Calculated properties

compound & space group & case & method & surface energy per unit area [J m⁻²] \\
\hline
monoclinic HfTi$_{3}$N & Pm, No. 6 & (101) surface plane & r2SCAN & 2.2 \\
monoclinic K$_{2}$Mg$_{2}$O$_{3}$ & P2$_{1}$/c, No. 14 & (11$\bar{3}$) surface plane & r2SCAN & 0.8 \\